Calculated properties

At the BLYP+D3(BJ) level, CaO4Br2 (space group Ccce) shows a volume of 15.8 Å³/atom.